PBEsol gives CaMgCu2As2 [P-3m1] a density of states within about 0.2 eV of the Fermi energy of 0.070 states/eV per atom.